Computed values

Compound	Space group	Case	Functional	Remark	Result
Rh₂Si	Pnma	substitutional Rh on the Si sublattice paired with a single Si vacancy	RPBE	the same calculation in r2SCAN missed its lab check on diffusion in compounds; a lower path may exist	activation energy for diffusion along c (formation + migration), stoichiometric crystal at 300 °C 5.23 eV
V_O in a Ti₃AlC(001)/m-HfO₂(001)/Ti₃AlC(001) stack	-	2.0 Å from the outermost electrode layer at interface 1, site with 2 Hf + 1 Ti nearest neighbours, areal density 7.5×10¹³ cm⁻²	LAK	one site in one model; not checked against measurements	E^f at EF of the metal electrode, vs. O₂ molecules 5.09 eV; energy change on transferring O from this site to an interstitial site within the gate metal (negative if favorable) 1.25 eV; E_scav(O), this site → pre-existing V_C in the electrode (negative = exothermic) -0.07 eV; reaction energy for moving this site's oxygen atom to the nearer interface (negative = exothermic) -0.46 eV
Si-terminated Mo₃Si(110) surface with one Si atom at 3.2 Å depth replaced by Pt	-	-	rev-vdW-DF2	-	height h of Pt above the top atoms of the bare surface -3.20 Å; Pt displacement from the ideal lattice site 0.03 Å; nearest-neighbor Pt–Mo distance 2.69 Å; atoms-in-molecules (AIM) charge of platinum -1.24 e; maximum atomic displacement d_max in the host 0.07 Å
a free-standing (001) film of 2 cation layers cut from tetragonal (P42/nmc) Hf0.5Zr0.5O2	-	indexed on a 3.6 × 3.6 × 5.2 Å cell, Hf and Zr in alternate planes, with 2 H2O taken up on each face per 26 Å² cell	LDA on r2SCAN+rVV10 geometries	not checked against measurements	parent bulk phase energy with the monoclinic (P21/c) bulk set to zero 84.5 meV per cation
amorphous indium gallium zinc oxide with an atomic ratio of In:Ga:Zn = 1:1:4	-	O atom (bonded to 1 In and 3 Zn; 3.89 Å from the defect) at interstitial H (charge +1; as a hydroxyl; nearest metals Zn at 2.5 Å, In at 2.6 Å, Ga at 2.7 Å, In at 2.8 Å and Zn at 2.9 Å)	DFT (r2SCAN)	such values missed their lab check; a learned potential made the glass	¹⁷O NMR quadrupolar coupling parameter C_Q -1.36 MHz; quadrupole asymmetry parameter η 0.71
bilayer of WSSe (Se-W-S from the bottom) on MoSSe (Se-Mo-S from the bottom) midway between AbA BcB and AbA CaC stacking	-	stacking listed bottom to top, anions in uppercase, layers strained to a common in-plane lattice constant	rev-vdW-DF2	not checked against measurements; sensitive to the choice of valence shells	total energy referenced to the AbA BcB-stacked structure 11.96 meV per unit cell; interlayer separation measured between the facing planes of atoms 3.210 Å
(CH₃)₃CN adlayer on the Mo(321) surface	-	surface cell area 1.67 nm²	r2SCAN+rVV10//rev-vdW-DF2	not checked against measurements	ΔEf per adsorbate at θ = 0.6 nm⁻² (ref. CH₄(g), NH₃(g), H₂(g)) 1.02 eV; ΔEf per adsorbate at θ = 1.2 nm⁻² (ref. CH₄(g), NH₃(g), H₂(g)) 0.99 eV; ΔEf per adsorbate at θ = 1.8 nm⁻² (ref. CH₄(g), NH₃(g), H₂(g)) 1.00 eV; ΔEf per adsorbate at θ = 2.4 nm⁻² (ref. CH₄(g), NH₃(g), H₂(g)) 1.02 eV; ΔEf per adsorbate at θ = 3.0 nm⁻² (ref. CH₄(g), NH₃(g), H₂(g)) 1.13 eV; ΔEf per adsorbate at θ = 3.6 nm⁻² (ref. CH₄(g), NH₃(g), H₂(g)) 1.21 eV
gaseous SnMe(OH)	-	name: hydroxo(methyl)tin	ωB97M-V without VV10//ωB97X-D3(BJ)	-	dipole moment 1.57 D
the gas-phase dissociation TaO(NH2)3 → Ta(NH2)3 + O	-	-	CCSD(T)//ωB97X-D3(BJ)	not checked against measurements	bond dissociation energy (BDE) at 0 K 8.38 eV
amorphous SiO₂ with 4.1 OH/nm²	-	reaction [C4H12NSi]* + Mo(PhEt)2 → [C4H12NSi]Mo(PhEt)* + PhEt (Mo(PhEt)2 = bis(ethylbenzene)molybdenum) at a full inhibitor layer of bis(dimethylamino)dimethylsilane (bound by SiMe2(NMe2)2 + H* → SiC4H12N* + C2H7N; 2.1 per nm²), less one molecule per cell,, A = 1.45 nm², P = 10 Pa	transition-state theory on ωB97M-V//r2SCAN+rVV10	not checked against measurements; a lower path may exist; from a constrained structure, not a true saddle; one patch of a glass that a learned potential made; the reference layer relaxed to a lower form; the slab has a lower form; with estimated vibrations	base-10 logarithm of the unimolecular rate constant from the adsorbed state in s⁻¹ at 250 °C -12.9
amorphous indium gallium zinc oxide with an atomic ratio of In:Ga:Zn = 10:1:1	-	Zn atom (bonded to 4 O; to 5 O without the defect; 3.95 Å from the defect) at an O vacancy (charge +2; the missing O was bonded to 2 In and 1 Ga; nearest metals In at 2.0 Å, In at 2.2 Å, Ga at 2.3 Å, In at 3.6 Å and Zn at 3.8 Å)	DFT (r2SCAN)	such values missed their lab check; a learned potential made the glass; includes a lasting rearrangement of the glass	electric quadrupole interaction constant C_Q(⁶⁷Zn) 30.2 MHz; quadrupole asymmetry parameter η 0.48
TaHF₂⁻ formation by electron attachment to gas-phase TaHF₃ with loss of a neutral fluorine atom	-	-	ωB97M-V//ωB97X-D3(BJ)	not checked against measurements	thermochemical onset at 0 K 5.18 eV